Calculated properties

Compound	Space group	Case	Functional	Remark	⁶⁹Ga isotropic hyperfine coupling [MHz]	⁶⁹Ga anisotropic hyperfine parameter b (A∥ = a + 2b) [MHz]
wurtzite GaN	P63mc	Ge on N's site, charge +2, spin 3/2, about C3v symmetry, nucleus: Ga with 3 N at 1.90 Å and 1 Ge at 2.41 Å, 2.41 Å from the atom with the most spin	r²SCAN on HSE06 geometries	the isotropic part lacks core polarization; in a test radical the isotropic part was over 25% off the all-electron value	-58.5	14.8